Calculated properties

L11 CuNi (space group R-3m) was studied in PBEsol, where its net magnetization equals 0.10 μB per atom.

F2Fe2O8STe (space group C2) was studied in r2SCAN (remark: not the ground state), where its net magnetization equals 0.71 μB per atom.

CrF2 (space group P21/c) was studied in PBEsol+U, where its net magnetization equals 1.33 μB per atom.

Co2Ni2Pd3Pt (space group Amm2) was studied in rVV10, where its net magnetization equals 0.81 μB per atom.

A (100)-oriented surface of CoGeRuSi (space group P21) (13.9 Å film) was studied in PBE, where its net magnetization equals 0.07 μB per atom.

A (110)-oriented surface of Fe2Ni3Pt (space group P4/mmm) (5.4 Å film) was studied in WC, where its net magnetization equals 1.36 μB per atom.

Within PBEsol, a (001)-oriented surface of CoPd (space group C2/m) (17.5 Å film) is found to have a net magnetization of 1.14 μB per atom.

α-Fe was studied in PW91, where its net magnetization equals 2.29 μB per atom. Experiment gives it a saturation moment per atom of 2.22 μB (from saturation magnetisation).

A (100)-oriented surface of D022 Al3V (5.7 Å film) was studied in vdW-DF, where its net magnetization equals 0.16 μB per atom.

Within PBE, a (10-10)-oriented surface of hexagonal FeGe (14.3 Å film) is found to have a net magnetization of 0.78 μB per atom.

The (110) surface of Cs2TlFeF6 (space group Fm-3m) (6.6 Å film) was studied in PBE, where its net magnetization equals 0.50 μB per atom.

Within LDA, the (110) surface of Heusler Co2MnSi (space group Fm-3m) (5.9 Å film) is found to have a net magnetization of 1.07 μB per atom.